Simulation summary

Mn₆Al₁₁Tl [C2/m, #12], close dopant pair | DFT-PBEsol (remark: not the ground state) | electronic density of states near the Fermi level (within about 0.4 eV): 0.553 states/eV per atom | DOS spin polarization near EF: -31.24 % | total magnetic moment per cell: 20.34 μB | maximum spin magnetic moment on a single atom: 2.024 μB | pair association energy (negative favors association): -0.077 eV
RhCo₂Pt [P4/mmm, #123] | r2SCAN+rVV10 | electronic density of states near the Fermi level (within about 0.4 eV): 0.849 states/eV per atom | DOS spin polarization near EF: -55.52 % | maximum spin magnetic moment on a single atom: 2.202 μB
tetragonal Mo5Si3 [I4/mcm] | HSE12 | electronic density of states near the Fermi level (within about 0.4 eV): 0.412 states/eV per atom
Pt₂Ag₃ [R3̄m, #166] | r2SCAN+SOC | electronic density of states near the Fermi level (within about 0.4 eV): 0.384 states/eV per atom